Calculated properties

formula, system, functional, shortest Zr–H interatomic distance [Å], shortest Zr–C interatomic distance [Å]
gaseous ZrH(vinyl)3⁺, "doublet, rearranged, cation of: hydridotrivinylzirconium", ωB97X-D3(BJ), 1.832, 2.115